DFT results

Crystal	Space group	System	Functional	Remark	E_form [eV]
rock salt neptunium nitride	-	neutral N vacancy, 32-atom cell, N-rich	PET-OMat-S (machine-learned potential)	-	3.79
Sr2Au7Zn	P-4m2	neutral Au vacancy (site 2 of 5), 30-atom cell, from the pure elements	DFT (PBEsol)	-	0.84
Rb5AgSb2	R-3m	neutral Rb-on-Ag antisite defect, 32-atom cell, from the pure elements	vdW-DF-cx	doubtful: it includes the strain energy of another functional's geometry	0.78
monoclinic strontium cobalt tungstate	-	neutral W-on-Co antisite defect, 40-atom cell, from the pure elements	GAM	doubtful: it includes the strain energy of another functional's geometry	0.28
Nb2PtNi	P4/mmm	neutral Pt-on-Nb antisite, 32-atom cell, from the pure elements	r2SCAN meta-GGA	-	-0.06
YCu3O4	Pm-3n	neutral O vacancy, 32-atom cell, from the pure elements	HSE06 hybrid DFT	doubtful: it includes the strain energy of another functional's geometry	1.33
La3InO3	C2/m	neutral C at an interstitial site, 28-atom cell, from the pure elements	r²SCAN+D3(BJ)-ATM	-	1.45
Sr3Ag8In3	C2/m	neutral Ag vacancy (6-fold site), 28-atom cell, from the pure elements	HSE06 hybrid DFT	doubtful: it includes the strain energy of another functional's geometry	0.41